formula; case; method; remark; quadrupole coupling C_Q of ¹¹⁵In [MHz]
amorphous InGaZnO4; "In atom (bonded to 5 O and 1 H; to 5 O without the defect; 1.93 Å from the defect) at an O vacancy holding two H (charge 0; as one H on metal and a hydroxyl; the missing O was bonded to 3 In; nearest metals In at 2.0 Å, In at 2.1 Å, In at 2.3 Å, Zn at 3.0 Å and Zn at 3.2 Å)"; HSE06 on r2SCAN geometries; "such values missed their lab check, which had only other elements; a learned potential made the glass; it may ionize in a larger cell; includes a lasting rearrangement of the glass"; 176